First-principles data

monoclinic Bi2AlSe4Br [C2/m, #12] by r²SCAN+rVV10 → lattice thermal conductivity along the a axis at 300 K from the Boltzmann transport equation with r2SCAN 1.18 W/m-K, b-axis κl at T = 300 K obtained by solving the BTE with the r²SCAN functional 2.23 W/m-K, κL along c at 300 K (r2SCAN-BTE) 0.46 W/m-K, mean free path above which phonons carry half of the heat at 300 K (Boltzmann transport, r²SCAN) 11.9 nm, isotopically pure average lattice thermal conductivity at 300 K (r2SCAN, BTE) 1.35 W/m-K, r2SCAN BTE 4ph share of heat-carrying phonon scattering at T = 300 K 10.0 %
pseudowollastonite-type strontium metasilicate by HSE → a-axis lattice thermal conductivity at 300 K (BTE, HSE06) 2.18 W/m-K, κL along b at 300 K (BTE, HSE06) 2.07 W/m-K, lattice thermal cond. κ_latt ∥ c (T = 300 K, HSE06, Boltzmann eq.) 2.70 W/m-K, cutoff MFP giving half of the total lattice thermal conductivity at 300 K by the BTE with the HSE06 hybrid functional 26.3 nm, mean lattice contribution to the thermal conductivity at 300 K with all elements monoisotopic (Boltzmann equation, HSE06) 2.38 W/m-K, proportion of heat-carrying phonon scattering due to 4-phonon interactions at 300 K (Peierls-Boltzmann equation, HSE06 hybrid functional) 8.7 %
orthorhombic GdPd2Si [Pnma, #62] by r²SCAN → volume 17.8 A^3/atom
cubic ordered Hg0.25Cd0.75Se [P-43m, #215] by r²SCAN+rVV10 → ρ 6.20 g/cc, signed distance to the hull of all other phases (positive above) 9 meV per atom, atomization energy per atom 2.53 eV per atom
rhombohedral La6UO12 [R-3, #148], (0001)-oriented surface by r²SCAN → surface energy γ 0.69 J/m2
orthorhombic Sc2AsSe [Imma, #74], spin-orbit: if heavy by r²SCAN → logarithmic average phonon frequency ω_log 21.2 meV, λep⟨(ħω)²⟩ in r²SCAN, including any correction for spin–orbit coupling 153 meV²
tetragonal Bi2PdO4 [P4/ncc, #130] by HSE → calculated E_gap 1.47 eV
monoclinic Zr2Fe2Ni5 [C2/m, #12] by r²SCAN+DMFT at 600 K with a fixed double counting → resistivity change with the assumed scattering rate scaled by 0.1 30 %, κe(600 K) from paramagnetic DMFT 16.8 W/m-K
Rh2O3(II)-type indium sesquioxide by r²SCAN → lattice thermal conductivity along the a axis at 300 K from the Boltzmann transport equation with r2SCAN 11.72 W/m-K, b-axis κl at T = 300 K obtained by solving the BTE with the r²SCAN functional 11.98 W/m-K, κL along c at 300 K (r2SCAN-BTE) 11.79 W/m-K, mean free path above which phonons carry half of the heat at 300 K (Boltzmann transport, r²SCAN) 87.7 nm, isotopically pure average lattice thermal conductivity at 300 K (r2SCAN, BTE) 11.85 W/m-K, r2SCAN BTE 4ph share of heat-carrying phonon scattering at T = 300 K 4.0 % [experiment: In2O3 (Ia-3): thermal conductivity = 10 W/(m K) (300 K); In2O3 (cubic, Ia-3): thermal conductivity = 13.09 W/(m K) (single crystal, 298 K)]
inverse spinel NiFe2O4 [Imma] by r²SCAN → formation energy from the elements -1.59 eV per atom [experiment: NiFe2O4 (Fd-3m): formation enthalpy = -1081.1 kJ/mol]
monoclinic Cd2MnS3 [Cm, #8] by r²SCAN → ρ 4.32 g/cc, signed distance to the hull of all other phases (positive above) 13 meV per atom, atomization energy per atom 3.27 eV per atom
CaCu10Zn2 [Fmmm], (101) surface by r²SCAN → electron work function 4.03 eV
Ta6Co7 [R-3m] by r²SCAN → rigidity modulus 103 GPa, elastic modulus 265 GPa
umangite (Cu3Se2) by r²SCAN (remark: the magnetic order is undecided) → maximum magnetic moment on an individual atom 0.12 μB, saturation magnetization 0.07 T, absolute DOS spin polarization at EF 25 %, min(E_non-FM) − EFM 2 meV per magnetic atom
rhombohedral LuZnGaO4 [R3m, #160] by r²SCAN → bulk modulus B0 175 GPa
tetragonal Ba2ScO4 [I4/mmm, #139] by r²SCAN, from the Fermi surface → directionally averaged Drude plasma energy 1.41 eV
rhombohedral RbScPo2 [R-3m, #166], (10-14)-oriented surface by r²SCAN → surface energy γ 0.22 J/m2
tetragonal Ga2CS [I-42d, #122] by r²SCAN → lattice thermal conductivity along the a axis at 300 K from the Boltzmann transport equation with r2SCAN 21.09 W/m-K, b-axis κl at T = 300 K obtained by solving the BTE with the r²SCAN functional 21.09 W/m-K, κL along c at 300 K (r2SCAN-BTE) 29.19 W/m-K, mean free path above which phonons carry half of the heat at 300 K (Boltzmann transport, r²SCAN) 201.4 nm, isotopically pure average lattice thermal conductivity at 300 K (r2SCAN, BTE) 24.45 W/m-K, r2SCAN BTE 4ph share of heat-carrying phonon scattering at T = 300 K 4.4 %
tetragonal PaHfCo2 [I4/mmm, #139] by r²SCAN → volume 17.4 A^3/atom
Sc6Sb5S [C2/m] by r²SCAN → bulk modulus B0 73 GPa
Mg2Cd2TeSe3 [C2], (11-1) surface by r²SCAN+rVV10 → surface energy γ 0.50 J/m2
cubic ordered Mg0.25Zn0.75S [P-43m, #215] by r²SCAN+rVV10 → formation energy from the elements -1.13 eV per atom
orthorhombic zirconium disilicide (ZrSi2) [Cmcm, #63] by r²SCAN → formation energy from the elements -0.66 eV per atom [experiment: formation enthalpy = -159.4 kJ/mol (orthorhombic, 298 K)]
triclinic La5C2I9 [P-1, #2] by G0W0 with spin-orbit coupling → calculated E_gap 2.43 eV
TlAs3O8 [C2/c] by HSE → total magnetic moment per atom 0.00 μ_B/atom
Sr3Au2 [R-3] by r²SCAN → transport spin polarisation Pt (negative for minority spin) 0.00 %, min. plasma freq. over all directions 2.03 eV, plasma frequency maximized over polarization directions 2.71 eV, resistivity scaling figure of merit ρ0 × λ 35.4 10⁻¹⁶ Ω m², resistivity × electron MFP, best axis 26.8 10⁻¹⁶ Ω m², ρλ figure of merit along the least favorable axis 42.2 10⁻¹⁶ Ω m²
trigonal Sb4AsTe7 [P-3m1, #164] by r²SCAN+rVV10 → formation energy from the elements -0.06 eV per atom
AgMgGaTe3 [C2221], temperature: 300, grain: 20 by r²SCAN → maximum directional lattice thermal conductivity at 300 K from the Boltzmann transport equation with r2SCAN 2.18 W/m-K, isotopically pure average lattice thermal conductivity at 300 K (r2SCAN, BTE) 1.92 W/m-K, r2SCAN BTE 4ph share of heat-carrying phonon scattering at T = 300 K 19.7 %, mean free path above which phonons carry half of the heat at 300 K (Boltzmann transport, r²SCAN) 94.9 nm, lattice thermal conductivity along the a axis at 300 K from the Boltzmann transport equation with r2SCAN 1.62 W/m-K, b-axis κl at T = 300 K obtained by solving the BTE with the r²SCAN functional 1.90 W/m-K
wurtzite-stannite copper cadmium germanium sulfide [Pmn21, #31] by a fit to the RPA's screening (on r²SCAN's bands) → range-separation parameter of the model dielectric function 1.28 Å⁻¹
tetragonal Zr21S8 [I4/m, #87] by r²SCAN → volume 19.8 A^3/atom
cubic GaMo4Te4Se4 [F-43m, #216] by r²SCAN → ρ 6.86 g/cc, signed distance to the hull of all other phases (positive above) -15 meV per atom, atomization energy per atom 3.97 eV per atom
rhombohedral Sb8S3 [R-3m, #166], (0001)-oriented surface by r²SCAN+rVV10 → surface energy γ 0.22 J/m2